monoclinic calcium titanosilicate (space group C2/c) | r2SCAN | electron density of states mass 3.1 m_e | effective density of conduction states at 300 K 1.4e+20 per cm³ | distance to the next conduction band 0.05 eV | hole mass 3.3 m_e | hole density of states mass 6.5 m_e | effective density of valence states at 300 K 4.2e+20 per cm³
Mn2NiPt5 (space group Pbam) | r2SCAN | sizes of spin moments (with spin-orbit coupling, Mn) 3.95 μB | sizes of spin moments (with spin-orbit coupling, Ni) 0.98 μB | sizes of spin moments (with spin-orbit coupling, Pt) 0.24 μB | net spin moment (with spin-orbit coupling) 9.93 μB per formula unit
Rb3ErP2O8 (space group P-3m1, trigonal) | r2SCAN (remark: 4f levels left out) | energy above hull 0.0 meV/atom | density 4.54 g/cm³
monoclinic Au<sub>3</sub>Mg<sub>2</sub>Zn<sub>4</sub> (space group C2/m) | r2SCAN | reflectance (450 nm) 71 % | reflectance (550 nm) 75 % | reflectance (633 nm) 75 % | reflectance (650 nm) 75 %
LaYAl2 (space group Fm-3m) | r2SCAN | shear modulus 36.1 GPa | Young's modulus 89.7 GPa | Poisson ratio 0.24 | density 4.59 g/cm³ | hydrostatic bulk modulus 57.5 GPa | universal anisotropy index 2.7
Er2Mn3Si5 (space group P4/mnc) | r2SCAN | absorption of a small sphere in water (400 to 700 nm) 12 μm²/μm³ | absorption of a small sphere in water (700 to 1350 nm) 4.8 μm²/μm³
orthorhombic Br<sub>8</sub>CrLi<sub>5</sub> (space group Cmmm) | r²SCAN with spin–orbit coupling | orbital moments (spins along b, Cr) 0.016 μB | orbital moments (spins along c, Cr) 0.012 μB
orthorhombic RhY (space group Cmcm) | r2SCAN | plasma frequency 2.18 eV | rms Fermi velocity 4.69 ×10⁵ m/s | resistivity times mean free path 52.1 ×10⁻¹⁶ Ω m² | lowest plasma frequency 1.74 eV | highest plasma frequency 2.66 eV | resistivity times mean free path along best axis 35.4 ×10⁻¹⁶ Ω m²
trigonal AgGa<sub>2</sub>Sc<sub>3</sub> (space group P-3m1) | r2SCAN (remark: metallic, and in good metals electrons carry most of the heat) | bulk over shear modulus 2.52 | longitudinal sound speed 4.91 km/s | transverse sound speed 2.50 km/s | mean sound speed 2.81 km/s | Debye temperature 312 K | minimum lattice thermal conductivity 0.77 W/(m K)
tetragonal AmGdO<sub>8</sub>V<sub>2</sub> (space group I-4m2) | HSE06 | computed band gap 2.97 eV
rhombohedral ordered Ba<sub>0.25</sub>Sr<sub>0.75</sub>Al<sub>2</sub> (space group R3m) | r2SCAN | unscreened plasma energy of free electrons 4.80 eV | least unscreened plasma energy over polarisations 4.67 eV | lowest plasmon 12.04 eV | plasmonic quality −ε1/ε2 at 633 nm 0.51 | sunlight absorbed by an opaque piece 35 % | daylight through a 10 nm film 27 %
triclinic F<sub>4</sub>MoN<sub>2</sub> (space group P-1) | r²SCAN+U+rVV10 | elastic constant (C44) 1.7 GPa | elastic constant (C55) 4.5 GPa | elastic constant (C66) 14.0 GPa | elastic constant (C14) 0.2 GPa | elastic constant (C15) 0.2 GPa | elastic constant (C16) 1.6 GPa
Y3Ag8 (space group C2/m) | r2SCAN | electrons per atom (filled shells, Y 4d) 2.3 | band centre from the Fermi level (filled shells, Y 4d) -2.38 eV | electrons per atom (filled shells, Ag 4d) 9.8 | band centre from the Fermi level (filled shells, Ag 4d) -5.17 eV
SrSeF (space group Immm) | r2SCAN | field gradient Vzz (F) 1.93 ×10²¹ V/m² | field gradient's asymmetry (F) 0.99
BaThWN4 (space group P21/m) | r2SCAN | energy above hull 41 meV/atom | cohesive energy 6.28 eV/atom | density 7.56 g/cm³ | formation energy with spin-orbit coupling -1.262 eV/atom
HfMnRu2 (space group Fm-3m) | r2SCAN | interband ε2 (3 eV) 22 | interband ε2 (5 eV) 13
tetragonal Au<sub>2</sub>PdSn (space group I-4m2) | r2SCAN | states at the Fermi level 0.40 per eV per atom
triclinic O<sub>5</sub>PSnV (space group P-1) | r²SCAN+U | nearest neighbours (P–O) 1.53 Å | nearest neighbours (V–O) 1.96 Å | nearest neighbours (Sn–O) 2.13 Å
rhombohedral HMg<sub>2</sub>P (space group R-3m) | r2SCAN | volume 20.4 Å³ per atom
tetragonal Pd<sub>14</sub>SnY (space group P4/mmm) | r2SCAN | mean Bader charge (Y) 1.73 e | mean Bader charge (Pd) -0.19 e | mean Bader charge (Sn) 0.88 e
triclinic C<sub>14</sub>H<sub>26</sub>Cu<sub>2</sub>N<sub>4</sub>O<sub>10</sub> (space group P-1) | r²SCAN+rVV10 | magnetic moment 0.02 μB per atom
monoclinic AgBi<sub>3</sub>O<sub>6</sub> (space group P2<sub>1</sub>/c) | r2SCAN | volume 14.8 Å³ per atom
tetragonal Co<sub>4</sub>Ga<sub>3</sub>Ti (space group I4/mmm) | r2SCAN | interband ε2 (0.5 eV) 16 | interband ε2 (0.75 eV) 17 | interband ε2 (1 eV) 17 | interband ε2 (1.25 eV) 18 | interband ε2 (1.5 eV) 19 | interband ε2 (2 eV) 20
trigonal Ba<sub>3</sub>CaO<sub>9</sub>Sn<sub>2</sub> (space group P-3m1) | r2SCAN | magnetic moment 0.13 μB per atom
orthorhombic BaO<sub>8</sub>PbS<sub>2</sub> (space group Pmc2<sub>1</sub>) | r2SCAN | hole mass (along c) 4.3 m_e | hole mass (along b) 11 m_e | hole mass (along a) 13 m_e
orthorhombic AlIn<sub>5</sub>Sr<sub>6</sub> (space group Cmmm) | r2SCAN | formation energy -0.47 eV per atom
Ba6Te5 (space group C2/m) | r²SCAN+rVV10 | states at the Fermi level 0.47 per eV per atom
tetragonal Au<sub>3</sub>Ga<sub>4</sub>PdSr<sub>2</sub> (space group P-4m2) | r2SCAN | quadrupole coupling size (Pd) 116 MHz | highest NQR line (Pd) 34.9 MHz
Fr4H2S (space group I-42d) | r²SCAN+rVV10 | volume 37.1 Å³ per atom
monoclinic BaCs<sub>2</sub>Pb<sub>2</sub>Se<sub>4</sub> (space group C2/m) | r²SCAN+rVV10 | energy above hull 12 meV/atom | cohesive energy 3.60 eV/atom | density 5.62 g/cm³ | formation energy with spin-orbit coupling -1.259 eV/atom
K3CeZr2Se6 (space group C2/m) | r²SCAN+rVV10 | formation energy -1.69 eV per atom
V2MoAu (space group P4/nmm) | r2SCAN | states at Fermi level with spin-orbit coupling 0.71 per eV per atom